[r²SCAN] tetragonal MoSi2 (space group No. 139), Fe on Mo's site at the stacking fault on (110), with a shift of 1/4[1-11]: magnetic moment of Fe (on the site nearest the fault plane) = 1.49 μB, magnetic moment of Fe (far from the fault) = 1.82 μB